SrZn₂P in I4̄m2, No. 119 by PET-OMat-S (machine-learned potential) → elastic constant C44 6.38 GPa, Hill-averaged Poisson ratio 0.363, longitudinal sound velocity vl (polycrystalline) 3.890 km/s, transverse wave speed cT in a polycrystalline solid 1.802 km/s, θD from elastic constants 214.1 K
SrMgHfPt₂ in I4̄m2, No. 119 by MACE-MPA-0 (machine-learned potential) → elastic constant C44 24.64 GPa, Hill-averaged Poisson ratio 0.344, longitudinal sound velocity vl (polycrystalline) 3.316 km/s, transverse wave speed cT in a polycrystalline solid 1.618 km/s, θD from elastic constants 190.2 K
Ba₂ScBiO₆ in R3̄, No. 148 by r2SCAN meta-GGA (remark: doubtful: the cell is unstable against strain in DFT) → elastic constant C44 89.63 GPa, Hill-averaged Poisson ratio 0.235, longitudinal sound velocity vl (polycrystalline) 6.026 km/s, transverse wave speed cT in a polycrystalline solid 3.546 km/s, θD from elastic constants 477.3 K
TaSiP in P4/nmm, No. 129 by PET-MAD-S 1.6 (machine-learned potential) → elastic constant C44 76.00 GPa, Hill-averaged Poisson ratio 0.249, longitudinal sound velocity vl (polycrystalline) 5.937 km/s, transverse wave speed cT in a polycrystalline solid 3.431 km/s, θD from elastic constants 459.6 K
Y₆MoO₁₂ in R3̄, No. 148 by PET-MAD-S 1.6 (machine-learned potential) → elastic constant C44 77.28 GPa, Hill-averaged Poisson ratio 0.298, longitudinal sound velocity vl (polycrystalline) 6.707 km/s, transverse wave speed cT in a polycrystalline solid 3.599 km/s, θD from elastic constants 502.6 K
AgCuZnSiTe₄ in I4̄, No. 82 by PET-OMAD-S (machine-learned potential) → elastic constant C44 27.76 GPa, Hill-averaged Poisson ratio 0.331, longitudinal sound velocity vl (polycrystalline) 3.663 km/s, transverse wave speed cT in a polycrystalline solid 1.843 km/s, θD from elastic constants 203.4 K
InAl5P3N3 in P3m1 by DFT (PBEsol) → elastic constant C44 42.19 GPa, Hill-averaged Poisson ratio 0.309, Vickers hardness HV from an empirical formula 7.353 GPa, longitudinal sound velocity vl (polycrystalline) 7.247 km/s, transverse wave speed cT in a polycrystalline solid 3.813 km/s, θD from elastic constants 504.9 K
CuAuSn in F4̄3m, No. 216 by HSE06 hybrid DFT → elastic constant C44 8.00 GPa, Hill-averaged Poisson ratio 0.483
ZnSnSeO₆ in P312, No. 149 by SevenNet-l3i5 (machine-learned potential) → elastic constant C44 19.15 GPa, Hill-averaged Poisson ratio 0.363, longitudinal sound velocity vl (polycrystalline) 5.468 km/s, transverse wave speed cT in a polycrystalline solid 2.534 km/s, θD from elastic constants 375.5 K
MgLaPdSi2 in I-4m2 by MACE-MPA-0 (machine-learned potential) → elastic constant C44 64.43 GPa, Hill-averaged Poisson ratio 0.255, longitudinal sound velocity vl (polycrystalline) 5.506 km/s, transverse wave speed cT in a polycrystalline solid 3.156 km/s, θD from elastic constants 388.1 K
Ba₂YS₃ in P3̄m1, No. 164 by PET-OMat-S (machine-learned potential) → elastic constant C44 44.38 GPa, Hill-averaged Poisson ratio 0.248, longitudinal sound velocity vl (polycrystalline) 4.635 km/s, transverse wave speed cT in a polycrystalline solid 2.684 km/s, θD from elastic constants 290.8 K
NbRu2Ni in P4/mmm by MACE-MPA-0 (machine-learned potential) → elastic constant C44 128.8 GPa, Hill-averaged Poisson ratio 0.324, longitudinal sound velocity vl (polycrystalline) 6.143 km/s, transverse wave speed cT in a polycrystalline solid 3.137 km/s, θD from elastic constants 433.6 K
Zn2BC2 in I4/mmm by PET-OMat-S (machine-learned potential) → elastic constant C44 26.48 GPa, Hill-averaged Poisson ratio 0.377, longitudinal sound velocity vl (polycrystalline) 5.848 km/s, transverse wave speed cT in a polycrystalline solid 2.595 km/s, θD from elastic constants 394.8 K
Ca₃SbBr₃ in Pm3̄m, No. 221 by DFT (PBEsol) → elastic constant C44 14.44 GPa, Hill-averaged Poisson ratio 0.241, longitudinal sound velocity vl (polycrystalline) 4.082 km/s, transverse wave speed cT in a polycrystalline solid 2.386 km/s, θD from elastic constants 249.7 K
Ag₄Br₃I in I4̄2m, No. 121 by PET-OMat-S (machine-learned potential) → elastic constant C44 8.13 GPa, Hill-averaged Poisson ratio 0.412, longitudinal sound velocity vl (polycrystalline) 2.599 km/s, transverse wave speed cT in a polycrystalline solid 1.003 km/s, θD from elastic constants 106.0 K
CaCdSe₂ in P4/mmm, No. 123 by MACE-MPA-0 (machine-learned potential) → elastic constant C44 21.58 GPa, Hill-averaged Poisson ratio 0.278, longitudinal sound velocity vl (polycrystalline) 4.109 km/s, transverse wave speed cT in a polycrystalline solid 2.277 km/s, θD from elastic constants 256.7 K